| Compound | Symmetry | System | Method | Result |
|---|---|---|---|---|
| ScInO3 | R-3 | (0001) surface, film 19.2 angstroms in thickness | GGA-PBEsol | electron affinity 3.30 eV |
| 2H-SiC | P63mc | (10-10) surface, 5.4 Å film, hydrogen-capped | GGA-PBE | electron affinity 1.62 eV |
| ordered Sn0.5Si0.5O2 | C2 | - | PBE+D3 | electron effective mass 0.65 electron masses |
| Hf3TiC2N2 | P4mm | neutral C vacancy defect (next to 5 Hf and 1 Ti), 32-atom supercell | r2SCAN+SOC | density of states within about 0.4 eV of the Fermi level 0.296 states/eV per atom |